compound & space group & case & functional & result \\
\hline
Mg$_{2}$IrSn & P6$_{3}$/mmc, hexagonal & - & r2SCAN & net magnetization 0.00 μB per atom \\
GeAsSe & Pnna, orthorhombic & - & strained cells' levels (r²SCAN, without spin-orbit coupling) & deformation potential Ξ of the conduction band 2.1 eV \\
AuScS$_{2}$ & R$\bar{3}$m, rhombohedral & - & HSE06 & calculated smallest direct band-gap energy E$_{g}$,dir 3.00 eV; calculated E$_{gap}$ with SO coupling 1.93 eV \\
GaAlSi2As2(21-30) slab & P6_3mc, hexagonal & - & r²SCAN+rVV10 & surface formation energy 1.19 J/m² \\
CeCmO$_{4}$ & R$\bar{3}$m, rhombohedral & - & HSE06 & calculated smallest direct band-gap energy E$_{g}$,dir 0.53 eV \\
Cs$_{2}$SnP$_{2}$ & Ibam, orthorhombic & - & r²SCAN+rVV10 & ΔE$_{f}$ -0.53 eV/atom \\
HfZrSi & Fmmm, orthorhombic & - & r2SCAN & calculated band gap 0.00 eV \\
Sc$_{9}$Ti$_{4}$N$_{14}$ & P$\bar{1}$, triclinic & (10$\bar{1}$) facet & r2SCAN & WF 3.51 eV \\